First-principles data

We ran PET-MAD-S 1.6 (machine-learned potential) on Cs2PtF5 in P4/mmm (remark: without LO-TO splitting) and found that its highest zone-center phonon frequency is 532 cm⁻¹. We ran PBEsol+DMFT on FePt6Hg in P4/mmm and found that its largest lasting moment of a d shell in the paramagnet is 2.846 μB and its largest instantaneous moment of a d shell is 2.997 μB. When Ba2LaTaO6 in R-3 is calculated with AM05, the calculated smallest direct gap is 3.730 eV. When HfV₃CN₂ in Imm2 (constrained to the HfNb₃CN₂ lattice) is calculated with PBEsol+DMFT, the largest lasting moment of a d shell in the paramagnet is 0.775 μB, the largest instantaneous moment of a d shell is 2.072 μB and the mass enhancement of the quasiparticles is 1.799. We ran r2SCAN+rVV10 on Sn4AtI7 in Cm and found that its formation energy is -0.78 eV per atom. When Ba₂CuAgSb₂ in P6̄m2 (uniaxial strain ∥ [112̄0]: -2%) is calculated with PET-MAD-S 1.6 (machine-learned potential), the volume is 30.3 Å³ per atom. When Pd4Cu3Pb in I4/mmm is calculated with PET-MAD-S 1.6 (machine-learned potential), the bulk modulus is 134 GPa. When Fe₆AlSnC₂ in Fm3̄m is calculated with DFT-PBEsol, the formation energy is -0.15 eV per atom.